Calculated properties

* NiSi2 (space group Fm-3m), -3% strain applied along the [001] axis: PBE (remark: without LO-TO splitting) maximum zone-center phonon frequency (no LO-TO splitting) 360 cm⁻¹
* S4SnTa, 2D form: PBEsol (remark: without LO-TO splitting) maximum zone-center phonon frequency (no LO-TO splitting) 340 cm⁻¹